crystal  symmetry  case  theory  result
molybdenum ditelluride  P6̄m2  600 K  r²SCAN+rVV10  κ-weighted median phonon group velocity for transport along the most conductive direction 1.9 km/s; median relaxation time τ of the heat carriers in the direction of maximum thermal conductivity 17 ps
InS  R-3m  at 300 K  r²SCAN+rVV10  median speed of the phonons responsible for heat conduction along the hardest heat-flow direction 1.1 km/s; median lifetime of phonons carrying heat along the worst-conducting direction 83 ps
CoMn2O6  C2/m  at 600 K  r²SCAN+U+rVV10  median speed of the phonons responsible for heat conduction along the hardest heat-flow direction 1.7 km/s; median lifetime of phonons carrying heat along the worst-conducting direction 19 ps
RbFe₂S₃  Cmcm  600 K  r²SCAN  κ-weighted median phonon group velocity for transport along the most conductive direction 2.2 km/s; median relaxation time τ of the heat carriers in the direction of maximum thermal conductivity 1.4 ps
Ba₂Cu(BO₃)₂  C2/m  600 K  r²SCAN  κ-weighted median phonon group velocity for transport along the most conductive direction 2.5 km/s; median relaxation time τ of the heat carriers in the direction of maximum thermal conductivity 1.3 ps
Ni₅O₈  C2/m  600 K  r²SCAN+U  κ-weighted median phonon group velocity for transport along the most conductive direction 3.3 km/s; median relaxation time τ of the heat carriers in the direction of maximum thermal conductivity 9.6 ps
CsAgNpS₃  Cmcm  300 K  r²SCAN+rVV10  median speed of the phonons responsible for heat conduction along the hardest heat-flow direction 0.92 km/s; median lifetime of phonons carrying heat along the worst-conducting direction 19 ps
MoO(PO₄)  P4/n  300 K  r²SCAN+U+rVV10  median speed of the phonons responsible for heat conduction along the hardest heat-flow direction 2.1 km/s; median lifetime of phonons carrying heat along the worst-conducting direction 11 ps
Na2PdO3  C2/m  at 300 K  r²SCAN  κ-weighted median phonon group velocity for transport along the most conductive direction 2.7 km/s; median relaxation time τ of the heat carriers in the direction of maximum thermal conductivity 9.1 ps
Ga2P3O9F3  P63/m  at 300 K  r²SCAN  median speed of the phonons responsible for heat conduction along the hardest heat-flow direction 1.9 km/s; median lifetime of phonons carrying heat along the worst-conducting direction 5.6 ps
BaMn(AsO₄)₂  C2/m  300 K  r²SCAN+U  median speed of the phonons responsible for heat conduction along the hardest heat-flow direction 1.7 km/s; median lifetime of phonons carrying heat along the worst-conducting direction 4.6 ps
CaGeSeO6  P312  at 300 K  r²SCAN  median speed of the phonons responsible for heat conduction along the hardest heat-flow direction 2.2 km/s; median lifetime of phonons carrying heat along the worst-conducting direction 14 ps